DFT results

We ran DFT-r2SCAN on an ordered alloy with Ge on 1 of 16 Ru sites in Ru (space group P63/mmc) (neutral Ru15Ge cell of symmetry P-6m2, in tension along [0001], other stresses relaxed) (remark: run without spin, though a magnetic state lies lower at the highest stress) and found that its true stress σ at a tensile strain of 1% is 4.86 GPa, its true stress σ at a tensile strain of 2.5% is 11.6 GPa, its true stress σ at a tensile strain of 5% is 21.2 GPa, its true stress σ at a tensile strain of 7.5% is 28.9 GPa, its true stress σ at a tensile strain of 8.8% is 31.5 GPa and its true stress σ at a tensile strain of 10% is 33.2 GPa.